DFT results

Compound  System  Method  Remark  Core-level Ru 3d5/2 binding energy (from the Fermi level, calibrated to one measured line) [eV]  Core-level Ru 3d5/2 binding-energy shift (relative to the substrate's own line) [eV]
clean Ru(0001) surface  surface Ru atom (bonded to 9 Ru, and to O of the adsorbate; level with the adsorbate-free surface's top heavy atom) beside reacted MeCHO (split into C2H3O (on Ru) and H (on Ru)), θ = 0.99 nm⁻²  PBEsol ΔSCF on r2SCAN+rVV10 geometries  other products may be lower  279.87  -0.12